compound & functional & remark & standard reduction potential E° versus the standard hydrogen electrode [V] \\
\hline
aqueous half-reaction [CrF(H2O)5]²⁺ + e⁻ ⇌ [CrF(H2O)5]⁺ & ωB97M-V/C-PCM//B3LYP-D4 with no outer waters and a literature proton hydration energy & the same calculation in ωB97M-V/SMD missed its lab check & 0.44 \\